{"compound": "Co(CH2CHCH2)(CO)3* → Co(CH2CHCH)(CO)3* + H* over Si-terminated CoSi2(111) in the presence of 2.7 N(CH3)2 per nm²", "system": "supercell area of 1.49 nm²", "method": "RPBE//rev-vdW-DF2", "remark": "any barrier to entering the layer is left out", "Ea,app (from the gas-phase reactant) [eV]": 1.62}
{"compound": "the reaction (CH3)3CNH2* → CH3C(CH2)(CH3)NH2* + H* on Ru(0001) precovered with 1.3 dmpd per nm²", "system": "1.59 nm² cell, dmpd: 2,4-dimethylpentadienyl", "method": "r2SCAN+rVV10//rev-vdW-DF2", "remark": "the same calculation in rev-vdW-DF2 missed its lab check on clean surfaces' barriers; any barrier to entering the layer is left out", "Ea,app (from the gas-phase reactant) [eV]": -0.77}
{"compound": "surface reaction CH3CH2OH(ads) → CH3CH2O(ads) + H(ads) on Cp-covered Rh(111) (1.9 Cp nm⁻²)", "system": "supercell area of 1.57 nm²", "method": "RPBE//rev-vdW-DF2", "remark": "any barrier to entering the layer is left out", "Ea,app (from the gas-phase reactant) [eV]": 1.09}
{"compound": "dissociation of adsorbed SiHCl3 into adsorbed SiCl3 and adsorbed H on Ni-terminated δ-Ni2Si(100), axes ordered b < a < c, at a CO precoverage of 5.7 nm⁻²", "system": "supercell area of 1.05 nm²", "method": "RPBE//rev-vdW-DF2", "remark": "the layer rearranges into a higher form than its reference, and a lower one may exist", "Ea,app (from the gas-phase reactant) [eV]": 0.91, "transition-state energy relative to that on the clean surface, both referenced to the gas phase [eV]": 1.47}
{"compound": "CH3OH* → CH3O* + H* on Mo(321) precovered with 9.0 CO/nm²", "system": "supercell area of 1.11 nm²", "method": "optB88-vdW//rev-vdW-DF2", "remark": "the same calculation in rev-vdW-DF2 missed its lab check on clean surfaces' barriers; the layer has a lower arrangement that the search missed; the layer rearranges into a higher form than its reference, and a lower one may exist; the search may have missed a lower arrangement of the layer; any barrier to entering the layer is left out", "Ea,app (from the gas-phase reactant) [eV]": -0.41}
{"compound": "the reaction IrCp(CO)2* → IrCp(CO)* + CO* on Ir(111) precovered with 5.6 NH per nm²", "system": "1.61 nm² cell", "method": "r2SCAN+rVV10//rev-vdW-DF2", "remark": "the same calculation in rev-vdW-DF2 missed its lab check on clean surfaces' barriers; the layer has a lower arrangement that the search missed; counts from the reactant's rearranged layer; the top may be too high, as its layer is in a higher form than the reactant's; the search may have missed a lower arrangement of the layer", "Ea,app (from the gas-phase reactant) [eV]": -2.31}
{"compound": "Si2Cl6* → 2 SiCl3* step on the Co/Si-terminated CoSi(100) surface at a precoverage of 3.4 CO per nm²", "system": "supercell area of 1.17 nm²", "method": "optB88-vdW//rev-vdW-DF2", "remark": "the same calculation in rev-vdW-DF2 missed its lab check on clean surfaces' barriers; any barrier to entering the layer is left out; only an estimate, as no saddle converged", "Ea,app (from the gas-phase reactant) [eV]": -0.30}
{"compound": "reaction Ru(Me-amd)2(CO)2* → Ru(CH3NC(CH3)NCH2)(Me-amd)(CO)2* + H* on Al-terminated RuAl(100) precovered with 1.9 CH3CH(CH2)CH3 per nm²", "system": "1.61 nm² cell, Me-amd: N,N'-dimethylacetamidinate", "method": "rev-vdW-DF2", "remark": "this method missed its lab check on clean surfaces' barriers; any barrier to entering the layer is left out", "Ea,app (from the gas-phase reactant) [eV]": -1.35}
{"compound": "the reaction Al(CH3)3* → Al(CH3)2* + CH3* on Al-terminated Al3Ti(110) precovered with 15.0 F per nm²", "system": "1.4 nm² cell", "method": "rev-vdW-DF2", "remark": "this method missed its lab check on clean surfaces' barriers; the layer has a lower arrangement that the search missed; the saddle has no imaginary mode on a rigid slab; the surface itself rearranges; may include a further rebuilding of the surface; any barrier to entering the layer is left out; the saddle is mainly another motion than the bond's breaking", "Ea,app (from the gas-phase reactant) [eV]": -0.13}
{"compound": "the reaction Si3H8* → SiH3SiH2SiH2* + H* on Si-terminated C54-TiSi2(111) precovered with 8.8 Br per nm²", "system": "1.36 nm² cell", "method": "rev-vdW-DF2", "remark": "this method missed its lab check on clean surfaces' barriers; the layer has a lower arrangement that the search missed; the surface itself rearranges; counts from the reactant's rearranged layer; the top may be too high, as its layer is in a higher form than the reactant's; the search may have missed a lower arrangement of the layer; may include a further rebuilding of the surface; the layer is metastable", "Ea,app (from the gas-phase reactant) [eV]": 1.84}
{"compound": "reaction Ni(CH2CHCH2)(Cp)* → Ni(cyclo[CCHCHCHCH])(CH2CHCH2)* + H* on Ni/Si-terminated NiSi(111) precovered with 7.8 Ni per nm²", "system": "supercell area of 1.16 nm²", "method": "r2SCAN+rVV10//rev-vdW-DF2", "remark": "the same calculation in rev-vdW-DF2 missed its lab check on clean surfaces' barriers", "Ea,app (from the gas-phase reactant) [eV]": -3.53}
{"compound": "the reaction Al(CH3)2Cl* → Al(CH3)2* + Cl* on Al/Ni-terminated NiAl(110) precovered with 2.4 dmap per nm²", "system": "1.64 nm² cell, dmap: 1-dimethylamino-2-propoxide", "method": "optB88-vdW//rev-vdW-DF2", "remark": "the same calculation in rev-vdW-DF2 missed its lab check on clean surfaces' barriers; the layer has a lower arrangement that the search missed; any barrier to entering the layer is left out", "Ea,app (from the gas-phase reactant) [eV]": -0.51}
{"compound": "H loss from Si3H8* to give SiH3SiH2SiH2* and H* on the Si-terminated (111) facet of NiSi2 already carrying 15.6 Ni adatoms per nm²", "system": "supercell area of 1.15 nm²", "method": "rev-vdW-DF2", "remark": "this method missed its lab check on clean surfaces' barriers", "Ea,app (from the gas-phase reactant) [eV]": -3.06}
{"compound": "reaction H2* → 2 H* on Si-terminated IrSi(011) (axes b < a < c) precovered with 15.3 Si per nm²", "system": "supercell area of 1.57 nm²", "method": "rev-vdW-DF2", "remark": "this method missed its lab check on clean surfaces' barriers; the layer is metastable", "Ea,app (from the gas-phase reactant) [eV]": 0.54}